Computed values

Q: What does PET-OMat-S+D3(BJ) (machine-learned potential) give for HgIn4As4Se (R3m)?
A: The c44 is 19.60 GPa, the Voigt-Reuss-Hill Poisson ratio ν_VRH is 0.312, the longitudinal wave velocity of the polycrystalline aggregate is 3.704 km s⁻¹, the polycrystalline shear wave velocity is 1.936 km s⁻¹ and the θD^el is 210.4 K.

Q: What does GGA-PBEsol give for orthorhombic copper germanium selenide (uniaxial [010] strain of +0.75%)?
A: The N(E) within ~0.2 eV of EF is 0.153 states/eV per atom, the energy difference ΔE with respect to the unstrained lattice is 0.299 meV/atom and the tension-positive uniaxial stress is 0.638 GPa.